Calculated properties

Be$_2$PI [I$\bar{4}$2d, #122]
functional: r2SCAN
shear modulus: 38 GPa
Young's modulus: 92 GPa

Ta4SiTe4 [Pbam]
functional: r2SCAN
shear modulus: 13 GPa
Young's modulus: 33 GPa

ZnBe2Se3 [Cc]
functional: r2SCAN
shear modulus: 46 GPa
Young's modulus: 114 GPa

Rb2TiO3 [Cmcm]
functional: r2SCAN
shear modulus: 15 GPa
Young's modulus: 41 GPa

Cs$_4$Zn$_3$F$_{10}$ [Cmce, #64]
functional: r2SCAN
shear modulus: 16 GPa
Young's modulus: 42 GPa

La$_4$YON$_4$ [I4/m, #87]
functional: r²SCAN+rVV10
shear modulus: 76 GPa
Young's modulus: 192 GPa

Ba$_8$Zr$_3$Ta$_4$O$_{24}$ [P$\bar{3}$m1, #164]
functional: r2SCAN
shear modulus: 74 GPa
Young's modulus: 187 GPa

AlTa$_4$S$_8$ [P6$_3$/mmc, #194]
functional: r2SCAN
shear modulus: 65 GPa
Young's modulus: 158 GPa

Lu$_3$HfCo$_7$Ga [R3m, #160]
functional: r2SCAN
shear modulus: 47 GPa
Young's modulus: 126 GPa

Mg$_{10}$Hg$_2$B$_{18}$O$_{39}$ [P3m1, #156]
functional: r2SCAN
shear modulus: 85 GPa
Young's modulus: 219 GPa

B$_4$As$_3$P [I$\bar{4}$2m, #121]
functional: r2SCAN
shear modulus: 145 GPa
Young's modulus: 329 GPa

PtCuAs$_4$ [P2$_1$/c, #14]
functional: r2SCAN
shear modulus: 58 GPa
Young's modulus: 148 GPa